DFT results

Q: What does PBEsol give for Ga substituting for Sn in Au7AgIn2Sn2 (C2/m) (1 in 4)?
A: The a is 5.520 angstrom, the lattice parameter b is 5.520 angstrom, the lattice parameter c is 17.25 angstrom, the average distance from the dopant site to its 5 nearest neighbors is 2.782 angstrom and the ΔV_atom/V_atom is -1.073 %.

Q: What does HSE06 give for a two-dimensional crystal of trigonal MnSeF (No. 156) (4L) (remark: doubtful)?
A: The E_vac − EF is 6.1 eV.

Q: What does MS2 give for the (001) surface of tetragonal BeP2 (No. 92) (4.2 Å slab) (remark: doubtful: it includes the strain energy of another functional's geometry)?
A: The surface energy γ is 0.8 J/m^2.

Q: What does LDA+U give for SrCuO4 (P-1) (remark: doubtful)?
A: The average electron effective mass is 1.52 m₀.

Q: What does BEEF-vdW give for tetragonal Cu3AsS4 (No. 121)?
A: The D(E) averaged from about 0.4 eV below to about 0.4 eV above EF is 0.229 states/eV per atom.

Q: What does r2SCAN give for Cd substituting for Au in Nb2AuC (R-3m) (1 in 7)?
A: The a is 3.160 angstrom, the lattice parameter c is 20.97 angstrom, the average distance from the dopant site to its 12 nearest neighbors is 3.064 angstrom and the ΔV_atom/V_atom is 0.567 %.

Task: estimate the r2SCAN result for the (001) surface of orthorhombic AlSiP3 (No. 62) (9.1 Å slab).
Answer: electron affinity (EA) 4.9 eV

Task: estimate the HSE06 result for a (001) slab of Nb2W (~10 Å thick, outermost Nb replaced by Si).
Answer: D(E) averaged from about 0.2 eV below to about 0.2 eV above EF 0.516 states/eV per atom